Simulation summary

hafnium titanium silicide (HfTi3Si4) [Pmmm] was studied in rVV10, where its N(E) within ~0.2 eV of E_F equals 0.527 states/eV per atom.